crystal	symmetry	case	theory	remark	highest-frequency Γ mode without LO–TO splitting [cm^-1]
MnSe (manganese selenide)	P63/mmc	at 16 GPa	PBEsol	not the ground state; without LO-TO splitting	283
MgZnTe2	P3m1	-	MACE-MPA-0+D3(BJ) (machine-learned potential)	without LO-TO splitting	257